Simulation summary

r²SCAN predicts that an ordered substitutional alloy with B occupying 1/8 of the In sites in InP (F-43m) (electrically neutral F-43m cell of In7BP8, tensile test along [111], fully relaxed apart from the imposed strain) (remark: the structure may change to another form before the highest stress) has a d(B–P) of the most stretched bond at tensile strain ε = 5.3% of 2.987 Å, a d(B–P) of the most stretched bond at tensile strain ε = 7.8% of 3.279 Å, a d(B–P) of the most stretched bond at tensile strain ε = 10.3% of 3.468 Å, a d(B–P) of the most stretched bond at tensile strain ε = 12.8% of 3.655 Å, a d(B–P) of the most stretched bond at tensile strain ε = 15.3% of 3.818 Å and a d(B–P) of the most stretched bond at tensile strain ε = 17.8% of 3.939 Å.